First-principles data

amorphous Al2O3 with 7.2 OH per nm², reaction Mo(CO)6 → Mo(CO)5* + CO at a full inhibitor layer of hexanethiol (bound by HexSH + OH* → C6H13S* + H2O; 4.5 per nm²), less one molecule per cell,, 1.11 nm² cell
functional: rev-vdW-DF2//r2SCAN+rVV10
remark: not checked against measurements; from a constrained structure, not a true saddle; one patch of a glass that a learned potential made; the slab has a lower form
transition-state energy relative to the separated reactants: 2.32 eV
reaction barrier from the adsorbed state: 2.79 eV